Compound; Space group; Case; Functional; Result
Co3NiIn12; Amm2; 3 GPa; DFT (r2SCAN); density of states within about 0.4 eV of the Fermi energy 0.402 states/eV per atom
Fe2Co4Si3Ge; Pmm2; +2% [001] uniaxial strain; DFT (PBEsol); "length of lattice vector a 3.705 Å; cell parameter along the b axis 4.811 Å; c-axis lattice parameter 6.637 Å; density ρ 7.078 g cm⁻³; ⟨dNN⟩ 2.351 Å; shortest Si nearest-neighbour distance 2.299 Å"
Cr2Pd3Ir3; Fmmm; -; DFT (r2SCAN); "density ρ 14.66 g cm⁻³; ⟨dNN⟩ 2.713 Å; length of lattice vector a 7.668 Å; cell parameter along the b axis 7.677 Å; c-axis lattice parameter 7.695 Å; average distance from the Pd site to its 12 nearest neighbors 2.715 Å"
AuCu3; I4/mmm; -; HLE17; "density of states within about 0.2 eV of the Fermi energy 0.254 states/eV per atom; ⟨vF⟩ 12.28 10⁵ m/s"
CdZn3S2Se2; Cmm2; -; MACE-MPA-0 (machine-learned potential); V/N 23.4 Å³/atom
La5As4Sb; R-3m; -; DFT (r2SCAN); "density ρ 6.019 g cm⁻³; ⟨dNN⟩ 3.119 Å; length of lattice vector a 4.426 Å; c-axis lattice parameter 54.43 Å; average distance from the Sb site to its 6 nearest neighbors 3.239 Å"
Pt4In3Al; I4/mmm; -; hybrid DFT (HSE06); formation energy per atom -0.67 eV/atom
MnMoCo6Ga4; I4/mmm; -; SevenNet-0 (machine-learned potential); minimum optical phonon frequency ω_min at the Γ point (imaginary modes negative) 54.55 cm^-1